DFT results

Crystal & Symmetry & Method & Result \\
\hline
Cs$_{2}$AgYCl$_{6}$ & Fm-3m & DFT-PBEsol & static ε$_{r}$ 11.1 \\
Ag$_{2}$HfWS$_{6}$ & R3 & HSE06@PBE & theoretical smallest valence-to-conduction band gap at the same k-point 1.265 eV \\